amorphous HfO2 on monolayer WS2, O atom (bonded to 3 Hf at 2.01 to 2.17 Å; 2.5 Å from the defect's centre; 4.1 Å into the amorphous HfO2 from the interface) at an O vacancy (charge 0; 3.2 Å into the amorphous HfO2 from the interface) in a stack
functional: r2SCAN ΔSCF on HSE06+D3(BJ) geometries
remark: atoms' shifts narrowly missed their lab check; one small model of the interface
O 1s binding energy shift with respect to the same atom without the defect: 0.06 eV

amorphous SiO₂ capped with amorphous Al₂O₃, O atom (bonded to 2 Si at 1.57 to 1.78 Å with an angle of 152°; 2.3 Å from the defect's centre; 5.6 Å into the amorphous SiO2 from the interface) at interstitial H (charge -1; 4.5 Å into the amorphous SiO2 from the interface) in a stack
functional: r2SCAN ΔSCF on HSE06 geometries
remark: atoms' shifts narrowly missed their lab check; one small model of the interface
O 1s binding energy shift with respect to the same atom without the defect: -2.67 eV

amorphous In-Ga-Zn oxide (In:Ga:Zn = 4:1:1), O atom (neighbours Ga at 1.82 Å (which has 4 O), In at 2.08 Å (5 O), In at 2.11 Å (4 O); 2.57 Å from the defect) at an O vacancy (charge 0; the missing O was bonded to 2 In and 1 Ga; nearest metals In at 1.3 Å, In at 1.9 Å, Ga at 2.6 Å, Zn at 3.1 Å and In at 3.9 Å)
functional: r2SCAN ΔSCF
remark: not checked against measurements; a learned potential made the glass
O 1s chemical shift in binding energy, referenced to the average of all O sites in the defect-free film: -0.05 eV

zinc-blende GaP (F-43m), O on P's site next to a vacancy of Ga, charge -2, atom: O with 3 Ga at 1.99 Å, part of the defect
functional: r2SCAN ΔSCF
remark: such values missed their lab check; one k-point can split like atoms by about 0.3 eV
O 1s core-level binding energy shift relative to substitutional O on the P site in charge state +1: -0.81 eV
initial-state component of the O 1s XPS chemical shift, referenced to oxygen substituting for phosphorus in the +1 charge state: -0.99 eV
final-state component of the O 1s CLS (vs. O_P with q = +1): 0.18 eV

non-crystalline In-Ga oxide of metal composition In:Ga = 1:1, O atom (neighbours Ga at 1.92 Å (which has 6 O), In at 2.03 Å (4 O), In at 2.20 Å (6 O); 3.03 Å from the defect) at an O vacancy (charge 0; the missing O was bonded to 1 In and 2 Ga; nearest metals In at 1.3 Å, Ga at 1.6 Å, In at 3.5 Å, Ga at 3.5 Å and Ga at 3.5 Å)
functional: HSE06 ΔSCF on r2SCAN geometries
remark: not checked against measurements; a learned potential made the glass; includes a lasting rearrangement of the glass
O 1s chemical shift in binding energy, referenced to the average of all O sites in the defect-free film: -0.43 eV

amorphous In-Ga-Zn-O (In:Ga:Zn = 2:3:1), O atom (neighbours Ga at 1.86 Å (which has 4 O), Zn at 2.15 Å (5 O), In at 2.19 Å (5 O), In at 2.23 Å (6 O); 3.33 Å from the defect) at an O vacancy (charge 0; the missing O was bonded to 2 In and 2 Ga; nearest metals Ga at 1.7 Å, In at 1.9 Å, Ga at 2.6 Å, In at 2.7 Å and Ga at 3.6 Å)
functional: LAK ΔSCF on r2SCAN geometries
remark: not checked against measurements; a learned potential made the glass
O 1s chemical shift in binding energy, referenced to the average of all O sites in the defect-free film: -0.61 eV

non-crystalline Ga-Zn oxide of metal composition Ga:Zn = 1:2, O atom (neighbours Ga at 1.86 Å (which has 4 O), Ga at 1.91 Å (5 O), Zn at 1.94 Å (4 O)), sample 6, generated by quenching, no defect introduced
functional: r2SCAN ΔSCF
remark: not checked against measurements; a learned potential made the glass
O 1s chemical shift in binding energy, referenced to the average of all O sites in the defect-free film: 0.08 eV

SiO₂ film on Si₃N₄, O atom (bonded to 2 Si at 1.60 to 1.61 Å with an angle of 130°; 5.0 Å from the defect's centre; 1.5 Å into the amorphous SiO2 from the interface) at an O vacancy (charge 0; 5.1 Å into the amorphous SiO2 from the interface) in a stack
functional: PBEsol ΔSCF on HSE06 geometries
remark: atoms' shifts narrowly missed their lab check; one small model of the interface
O 1s binding energy shift with respect to the same atom without the defect: -0.06 eV
initial-state O 1s binding energy shift relative to the same atom in the defect-free structure: -0.03 eV
O 1s ΔBE, final-state part (with defect minus without, same atom): -0.03 eV

amorphous In-Ga-Zn-O (In:Ga:Zn = 3:2:1), O atom (neighbours In at 2.06 Å (which has 4 O), In at 2.21 Å (5 O), In at 2.21 Å (6 O), In at 2.37 Å (6 O); 2.76 Å from the defect) at an O vacancy (charge +2; the missing O was bonded to 4 In; nearest metals In at 2.2 Å, In at 2.4 Å, In at 2.5 Å, In at 2.5 Å and In at 3.0 Å)
functional: HSE06 ΔSCF on r2SCAN geometries
remark: not checked against measurements; a learned potential made the glass; without the cell's charged background, about 0.2 eV higher per unit of positive charge
O 1s chemical shift in binding energy, referenced to the average of all O sites in the defect-free film: 0.55 eV

hydroxyl-covered (0001) face of alpha-Al₂O₃ bearing 15.3 bridged OH groups per square nanometre, O atom (in C4H10AlO; bonded to C and Al; accepting an H bond from O) of the adsorbed product of the step O-H* + AlMe2(OiPr) → O-AlMe(OiPr)* + CH4, areal coverage of 0.73 per square nanometer
functional: PBEsol ΔSCF on r2SCAN+rVV10 geometries
remark: its lab check passed, but had no case like this; the product may have lower forms
O 1s binding energy shift relative to the substrate peak: 0.46 eV

beta-Ga₂O₃, substitutional chlorine on the oxygen site adjacent to substitutional lithium on the gallium site, charge -1, on the Ga site with 4 O at 1.84 to 1.87 Å and the O site with 3 Ga at 1.84 to 1.94 Å, atom: O with 2 Ga at 1.78 to 1.83 Å and 1 Li at 1.81 Å, 1.8 Å from the defect
functional: r2SCAN ΔSCF
remark: such values missed their lab check
ΔE_B(O 1s) relative to the same site in the perfect lattice: -1.68 eV
O 1s core-level binding energy shift relative to the average over O sites in the perfect crystal: -1.55 eV
O 1s BE shift due to initial-state effects, relative to the same lattice site in the pristine bulk: -1.77 eV
ΔE_B(O 1s) due to final-state effects (vs. the same site in the pristine host): 0.09 eV

o-Hf₀.₅Zr₀.₅O₂(100)/a-Al₂O₃ heterostructure, O atom (bonded to 2 Al at 1.85 to 1.94 Å, 1 Hf at 2.29 Å and 1 Zr at 2.34 Å; 2.4 Å from the defect's centre; 0.3 Å into the amorphous Al2O3 from the interface) at an O vacancy (charge 0; at the interface) in a stack
functional: HSE06 ΔSCF
remark: atoms' shifts narrowly missed their lab check; one small model of the interface; the alloy is an ordered stand-in; includes this model's interface dipole
oxygen 1s binding-energy shift relative to the mean line inside defect-free orthorhombic Hf₀.₅Zr₀.₅O₂: 0.24 eV

amorphous InGaZnO₄ capped with amorphous Al₂O₃, O atom (bonded to 2 Ga at 1.88 to 1.89 Å and 1 Zn at 1.94 Å; 3.2 Å from the defect's centre; 1.1 Å into the amorphous InGaZnO4 from the interface) at an O vacancy with added S (charge 0; 0.3 Å into the amorphous Al2O3 from the interface) in a stack
functional: r2SCAN ΔSCF on HSE06 geometries
remark: atoms' shifts narrowly missed their lab check; one small model of the interface; includes a wider rearrangement of the stack
O 1s binding energy shift with respect to the same atom without the defect: -0.25 eV

hydroxylated m-HfO₂(1̄11) surface with terminal OH, bridging OH and H₂O coverages of 2.3, 2.3 and 2.3 nm⁻², O atom (in C5HF6O2; bonded to C, and to Hf of the surface) of reacted hexafluoroacetylacetone (enol) (split into C5HF6O2 (on Hf) and H (on O)), areal coverage of 0.76 per square nanometer
functional: PBEsol ΔSCF on r2SCAN+rVV10 geometries
remark: not checked against measurements; other products may be lower
core-level O 1s binding-energy shift relative to O bonded to C in gaseous Hhfac: -1.95 eV

cubic Y₂O₃ (Ia3̄), substitutional aluminum on the yttrium site adjacent to substitutional calcium on the yttrium site, charge -1, on the Y site with 6 O at 2.25 to 2.33 Å, atom: O with 1 Al at 1.85 Å, 2 Y at 2.38 to 2.40 Å and 1 Ca at 2.57 Å, 1.8 Å from the defect
functional: PBEsol ΔSCF on r2SCAN geometries
remark: such values missed their lab check
O 1s core-level shift relative to the perfect crystal: -0.31 eV

non-crystalline Ga-Zn oxide of metal composition Ga:Zn = 5:1, O atom (neighbours Ga at 1.81 Å (which has 3 O), Zn at 1.89 Å (4 O), Ga at 2.00 Å (5 O); 2.78 Å from the defect) at an O vacancy holding one H (charge +1; as H on metal; the missing O was bonded to 3 Ga; nearest metals Ga at 1.6 Å, Ga at 2.0 Å, Ga at 3.0 Å, Ga at 3.1 Å and Zn at 3.3 Å)
functional: HSE06 ΔSCF on r2SCAN geometries
remark: not checked against measurements; a learned potential made the glass; includes a lasting rearrangement of the glass; without the cell's charged background, about 0.2 eV higher per unit of positive charge
O 1s chemical shift in binding energy, referenced to the average of all O sites in the defect-free film: -0.62 eV

amorphous In-Ga-Zn-O (In:Ga:Zn = 3:1:1), O atom (neighbours Ga at 1.85 Å (which has 4 O), Ga at 1.87 Å (4 O), In at 2.12 Å (5 O); 2.42 Å from the defect) at an O vacancy (charge +2; the missing O was bonded to 2 In and 1 Ga; nearest metals Ga at 2.1 Å, In at 2.2 Å, In at 2.3 Å, In at 3.2 Å and Zn at 3.3 Å)
functional: LAK ΔSCF on r2SCAN geometries
remark: not checked against measurements; a learned potential made the glass; includes a lasting rearrangement of the glass; without the cell's charged background, about 0.2 eV higher per unit of positive charge
O 1s chemical shift in binding energy, referenced to the average of all O sites in the defect-free film: 0.66 eV

hydroxylated (0001) slab of hexagonal La₂O₃ (OH coverage: 10.0 nm⁻²), surface O atom (bonded to 2 H and La; donating 2 H bonds to O; 0.5 Å above the adsorbate-free surface's top heavy atom) beside reacted acetylacetone (enol) (split into C5H7O2 (on La) and H (on O)), areal coverage of 0.83 per square nanometer
functional: PBEsol ΔSCF on r2SCAN+rVV10 geometries
remark: its lab check passed, but had no case like this; one of several forms of this termination; the surface is metastable, as it has a lower form; the substrate's O line converged slowly; other products may be lower; a little less sure, as it converged slowly
O 1s binding energy shift relative to the substrate peak: 3.92 eV

amorphous In-Zn oxide (In:Zn = 2:1), O atom (neighbours Zn at 2.08 Å (which has 5 O), In at 2.11 Å (6 O), In at 2.11 Å (5 O), In at 2.50 Å (6 O)), defect-free, quenched sample 5
functional: LAK ΔSCF on r2SCAN geometries
remark: not checked against measurements; a learned potential made the glass
O 1s chemical shift in binding energy, referenced to the average of all O sites in the defect-free film: -0.01 eV

amorphous In-Ga oxide (In:Ga = 2:1), O atom (neighbours Ga at 2.02 Å (which has 5 O), Ga at 2.02 Å (5 O), In at 2.11 Å (5 O), In at 2.36 Å (6 O); 3.03 Å from the defect) at an O vacancy (charge 0; the missing O was bonded to 2 In and 2 Ga; nearest metals In at 1.8 Å, Ga at 1.8 Å, In at 2.1 Å, Ga at 2.3 Å and Ga at 3.7 Å)
functional: LAK ΔSCF on r2SCAN geometries
remark: not checked against measurements; a learned potential made the glass
O 1s chemical shift in binding energy, referenced to the average of all O sites in the defect-free film: -0.11 eV

TiN(001)/amorphous HfO₂/TiN(001), O atom (bonded to 2 Hf at 2.03 to 2.17 Å and 1 Ti at 2.15 Å; bonded to the added Ti; 4.3 Å into the amorphous HfO2 from the electrode's outer plane) at Ti on Hf's site (2.1 Å into the amorphous HfO2 from the electrode's outer plane) in a stack
functional: LAK ΔSCF on r2SCAN geometries
remark: atoms' shifts narrowly missed their lab check; one small model of the interface; the stack has a lower, rebuilt form; the shift's zero is unsure by a few tenths of an eV
O 1s core-level shift (CLS) referenced to the average binding energy 3 to 5.5 Å from the metal in amorphous HfO₂ with the defect absent: -0.31 eV

non-crystalline In-Zn oxide of metal composition In:Zn = 1:2, O atom (of a hydroxyl; neighbours Zn at 1.99 Å (which has 3 O), In at 2.17 Å (6 O), In at 2.30 Å (6 O); H at 1.025 Å; 1.03 Å from the defect) at interstitial H (charge -1; as a hydroxyl; nearest metals Zn at 2.3 Å, Zn at 2.5 Å, In at 2.6 Å, In at 2.6 Å and In at 2.8 Å)
functional: HSE06 ΔSCF on r2SCAN geometries
remark: a learned potential made the glass; it may ionize in a larger cell; metals trap two of the electrons, and in HSE06 such forms are almost never as stable as charge +1; includes a lasting rearrangement of the glass; without the cell's charged background, about 0.2 eV higher per unit of positive charge
O 1s chemical shift in binding energy, referenced to the average of all O sites in the defect-free film: 1.15 eV

SiO₂/GaN stack with interfaces on the polar GaN faces, O atom (bonded to 1 Si at 1.59 Å and 1 Ga at 1.79 Å with an angle of 121°; 3.0 Å from the defect's centre; 1.3 Å into the amorphous SiO2 from the interface at the N face (000-1) of GaN) at an N dangling bond (backed by three Ga) with O in place of the N (charge 0; 1.0 Å into the GaN from the interface at the N face (000-1) of GaN) in a stack
functional: r2SCAN ΔSCF on HSE06 geometries
remark: atoms' shifts narrowly missed their lab check; one small model of the interface
O 1s binding energy shift with respect to the same atom without the defect: -0.11 eV

non-crystalline Al₂O₃ on the (2̄01) plane of beta-phase Ga₂O₃, O atom (bonded to 3 Al at 1.78 to 1.93 Å; 2.3 Å from the defect's centre; 4.3 Å into the amorphous Al2O3 from the interface) at an O vacancy (charge 0; 2.6 Å into the amorphous Al2O3 from the interface) in a stack
functional: PBEsol ΔSCF on HSE06 geometries
remark: atoms' shifts narrowly missed their lab check; one small model of the interface; the glass has partly ordered
O 1s binding energy shift with respect to the same atom without the defect: 0.15 eV
initial-state O 1s binding energy shift relative to the same atom in the defect-free structure: 0.44 eV
O 1s ΔBE, final-state part (with defect minus without, same atom): -0.29 eV

amorphous In-Ga-Zn-O (In:Ga:Zn = 1:3:6), O atom (of a hydroxyl; neighbours Zn at 1.90 Å (which has 4 O), Zn at 2.21 Å (5 O), In at 2.30 Å (6 O); H at 0.997 Å; 1.0 Å from the defect) at interstitial H (charge -1; as a hydroxyl; nearest metals Zn at 2.3 Å, Zn at 2.4 Å, Ga at 2.6 Å, Zn at 2.6 Å and In at 3.0 Å)
functional: LAK ΔSCF on r2SCAN geometries
remark: a learned potential made the glass; metals trap two of the electrons, and in HSE06 such forms are almost never as stable as charge +1; includes a lasting rearrangement of the glass; without the cell's charged background, about 0.2 eV higher per unit of positive charge
O 1s chemical shift in binding energy, referenced to the average of all O sites in the defect-free film: 0.25 eV

o-Hf₀.₅Zr₀.₅O₂(100)/a-SiO₂ heterostructure, O atom (bonded to 1 Si at 1.62 Å and 1 Hf at 2.11 Å with an angle of 100°; 4.8 Å from the defect's centre; 0.8 Å into the amorphous SiO2 from the interface) at an O vacancy with 2 La in place of Hf and Zr beside it (charge -2; 0.8 Å into the orthorhombic Hf0.5Zr0.5O2 from the interface) in a stack
functional: PBEsol ΔSCF on HSE06 geometries
remark: atoms' shifts narrowly missed their lab check; one small model of the interface; the alloy is an ordered stand-in; includes this model's interface dipole
oxygen 1s binding-energy shift relative to the mean line inside defect-free orthorhombic Hf₀.₅Zr₀.₅O₂: -0.25 eV
O 1s shift, initial-state part, relative to the mean line inside the defect-free orthorhombic Hf₀.₅Zr₀.₅O₂: -0.87 eV
total minus initial-state O 1s binding-energy shift, both referenced to the average inside orthorhombic Hf₀.₅Zr₀.₅O₂ without the defect: 0.62 eV

amorphous InGaZnO4 of low density (4.75 g/cm³), O atom (of a hydroxyl; neighbours Ga at 1.91 Å (which has 4 O), Zn at 1.93 Å (3 O); H at 0.994 Å; 0.99 Å from the defect) at two interstitial H from a split H2 (charge 0; as one H on metal and a hydroxyl; the metals nearest to either H are Zn at 1.6 Å, Ga at 2.5 Å, Zn at 2.5 Å, Ga at 3.2 Å and In at 3.7 Å)
functional: LAK ΔSCF on r2SCAN geometries
remark: a learned potential made the glass
O 1s chemical shift in binding energy, referenced to the average of all O sites in the defect-free film: 1.89 eV

monoclinic ZrO2 (P21/c), Ca on Zr's site next to interstitial H, charge -1, atom: O with 1 H at 0.99 Å, 2 Zr at 2.11 to 2.25 Å and 1 Ca at 2.31 Å, 1.0 Å from the defect
functional: r2SCAN ΔSCF
remark: such values missed their lab check
ΔE_B(O 1s) relative to the same site in the perfect lattice: 1.39 eV
O 1s core-level binding energy shift relative to the average over O sites in the perfect crystal: 1.17 eV
O 1s BE shift due to initial-state effects, relative to the same lattice site in the pristine bulk: 0.60 eV
ΔE_B(O 1s) due to final-state effects (vs. the same site in the pristine host): 0.79 eV

amorphous Al₂O₃ capped with amorphous HfO₂, O atom (bonded to 2 Al at 1.85 to 2.04 Å and 1 Hf at 2.19 Å; 2.3 Å from the defect's centre; 1.2 Å into the amorphous Al2O3 from the interface) at an O vacancy (charge +2; 0.5 Å into the amorphous Al2O3 from the interface) in a stack
functional: PBEsol ΔSCF on HSE06 geometries
remark: atoms' shifts narrowly missed their lab check; one small model of the interface; includes a wider rearrangement of the stack
O 1s chemical shift from the average binding energy in the bulk-like region of the amorphous Al₂O₃ in the absence of the defect: 0.90 eV
initial-state component of the O 1s binding-energy shift, referenced to the average peak position inside the pristine a-Al₂O₃: 1.54 eV
screening contribution to the O 1s binding-energy shift with respect to the average inside the a-Al₂O₃ without the defect: -0.64 eV

SiO₂ on Si₀.₅Ge₀.₅(001) biaxially strained to the Si lattice constant, O atom (bonded to 2 Si at 1.62 to 1.65 Å with an angle of 132°; 3.1 Å from the defect's centre; 1.5 Å into the amorphous SiO2 from the interface) at a Si dangling bond (backed by two Si and one Ge, a centre of the Pb family) (charge 0; spin moment 1 μB; 0.9 Å into the Si0.5Ge0.5 from the interface) in a stack
functional: r2SCAN ΔSCF on HSE06 geometries
remark: atoms' shifts narrowly missed their lab check; one small model of the interface; the alloy is an ordered stand-in; the mean of any spin-split line
O 1s chemical shift from the average binding energy in the bulk-like region of the amorphous SiO₂ in the absence of the defect: -0.92 eV

non-crystalline In-Zn oxide of metal composition In:Zn = 1:5, O atom (neighbours Zn at 1.99 Å (which has 3 O), Zn at 2.09 Å (5 O), Zn at 2.17 Å (4 O), Zn at 2.21 Å (4 O), In at 2.23 Å (6 O); 2.63 Å from the defect) at an O vacancy holding one H (charge +1; as H on metal; the missing O was bonded to 4 Zn; nearest metals Zn at 1.9 Å, Zn at 1.9 Å, Zn at 2.1 Å, Zn at 2.6 Å and Zn at 3.2 Å)
functional: HSE06 ΔSCF on r2SCAN geometries
remark: not checked against measurements; a learned potential made the glass; without the cell's charged background, about 0.2 eV higher per unit of positive charge
O 1s chemical shift in binding energy, referenced to the average of all O sites in the defect-free film: -0.02 eV

pristine bixbyite-type In₂O₃(111), O atom (bonded to C, and to In of the surface) of intact adsorbed acetic acid, areal coverage of 0.56 per square nanometer
functional: r2SCAN ΔSCF on r2SCAN+rVV10 geometries
remark: not checked against measurements; at best metastable, as a reacted form is lower
O 1s XPS chemical shift referenced to the O atom bonded to C in the free AcOH molecule: -3.00 eV
initial-state contribution to the O 1s core-level shift relative to O bonded to C in gas-phase AcOH: -0.77 eV
electronic relaxation part of the oxygen 1s XPS shift, referenced to O attached to C in AcOH vapour: -2.23 eV